bcc Mo Σ3 (111)[1-10] symmetric tilt GB with B at the boundary, 1.45 solutes per nm² of boundary; DFT-PBEsol (remark: the same calculation in r2SCAN missed its lab check); segregation energy at the most stable site, relative to the most stable site in bulk Mo (negative = bound) -2.78 eV